Simulation summary

| crystal | symmetry | system | method | surface formation energy [J/m2] |
|---|---|---|---|---|
| trigonal NiVTe₂ | P-3m1 | (0001) face | r2SCAN meta-GGA | 0.26 |